DFT results

formula  space group  system  theory  remark  result
3C-SiC  F-43m  interstitial B, charge +1, no free-carrier scattering  HSE06 (partly with r²SCAN force constants) + T-matrix and Boltzmann transport  the same calculation in r2SCAN missed its lab check on dopants that give free carriers; the defect's scattering is probably a little low; may not be converged in the phonon mesh; from a small supercell, whose images affect the defect strongly  critical defect concentration for a 10% drop in κL at room temperature 8.9e+18 cm^-3; critical defect concentration for a 50% drop in κL at room temperature 1.8e+20 cm^-3
hexagonal gallium mononitride  -  Al_i center, charge +3, no free-carrier scattering, averaged over directions  PBEsol (partly with r²SCAN force constants) + T-matrix and Boltzmann transport  the same calculation in r2SCAN missed its lab check on dopants that give free carriers; the defect's scattering is probably a little low  critical defect concentration for a 10% drop in κL at room temperature 2.4e+18 cm^-3; critical defect concentration for a 50% drop in κL at room temperature 3.4e+19 cm^-3
zinc-blende GaP  F-43m  vacancy on Ga's site, charge -3, no free-carrier scattering  PBEsol (partly with r²SCAN force constants) + T-matrix and Boltzmann transport  the same calculation in r2SCAN missed its lab check on dopants that give free carriers; the defect's scattering is probably a little low; the change in the bonds probably reaches beyond the atoms calculated; from a small supercell, whose images affect the defect strongly; a lower structure may have been missed; this charge state may not be the stable one  critical defect concentration for a 10% drop in κL at room temperature 1.7e+18 cm^-3; critical defect concentration for a 50% drop in κL at room temperature 2.5e+19 cm^-3
sapphire (aluminum(III) oxide)  -  P_Al center, charge +2, no free-carrier scattering, averaged over directions  HSE06 (partly with r²SCAN force constants) + T-matrix and Boltzmann transport  the same calculation in r2SCAN missed its lab check on dopants that give free carriers; the defect's scattering is probably a little low  critical defect concentration for a 10% drop in κL at room temperature 9e+19 cm^-3
zinc-blende indium monophosphide  -  H_P center, charge +2, H relaxed off the site, no free-carrier scattering  HSE06 (partly with r²SCAN force constants) + T-matrix and Boltzmann transport  the same calculation in r2SCAN missed its lab check on dopants that give free carriers; the defect's scattering is probably a little low  critical defect concentration for a 10% drop in κL at room temperature 4.5e+17 cm^-3; critical defect concentration for a 50% drop in κL at room temperature 1e+19 cm^-3